HSE12s gives a (001)-oriented V4W5 surface in No. 12 (19.5 Å thin film) (remark: doubtful: it includes the strain energy of another functional's geometry) a surface energy γ of 3.90 J/m².
r2SCAN predicts that ScGe2TaO8 in I-4 has a calculated width of the largest electronic gap close to E_F of 4.066 eV and a calculated occupied-unoccupied gap of 4.066 eV.
SevenNet-l3i5 (machine-learned potential) predicts that Mn2Fe2PdNi5 in No. 47 has a V/N of 11.8 Å3/atom.
PBEsol gives the neutral point defect La_i in La6CN2O3 in No. 12 (36 atoms per supercell, pure elements as reference) an E_form of 5.09 eV.
PET-OMat-S (machine-learned potential) gives Ga substituting for Cd in MgCdHg2Te4 in P-42m (1 in 4) a substitution energy E_sub of 0.40 eV.
PBEsol predicts that Au substituting for Rh in Hf3FeRh2 in P4/mmm (1 in 8) has a substitution energy E_sub of 1.07 eV.
r²SCANh gives stannite Cu2HgGeS4 in No. 121 a calculated width of the largest electronic gap close to E_F of 0.992 eV and a calculated occupied-unoccupied gap of 0.992 eV. Measurements on Cu2HgGeS4 (high-temperature orthorhombic, Pmn21) find a band gap of 1.6 eV.
r2SCAN predicts that the neutral point defect V_Sb in In3As2Sb in No. 186 (36 atoms per supercell, pure elements as reference) has an E_form of 2.12 eV.
r²SCAN+rVV10 predicts that the neutral point defect V_Pd (next to 2 Al and 10 Pd) in Pd7Al in No. 225 (supercell size: 32 atoms) has a DOS within ~0.4 eV of E_F of 1.078 states/eV per atom.
HSE06 predicts that a (100)-oriented RbMgAgTe2 surface in No. 119 (13.4 Å thin film) (remark: doubtful: the cells may differ in a second way, such as a distortion that only some of them made, so their differences needn't come from the stated change) has a calculated band gap of 2.26 eV.
r2SCAN predicts that the (10-10) surface of wurtzite CdO in P63mc (12.6 Å film) has a conduction band minimum below the vacuum level of 5.18 eV.
HSE06 predicts that Al substituting for Zn in LiZn2GaS4 in I-42m (1 in 8) has a calculated width of the largest electronic gap close to E_F of 3.615 eV and a calculated occupied-unoccupied gap of 0.000 eV.